{"formula": "GeC7", "sg": "P-43m", "xc": "LDA", "remark": "doubtful: it includes the strain energy of another functional's geometry", "mixing energy relative to Ge and C in the Fd-3m structure [meV/atom]": 720.8}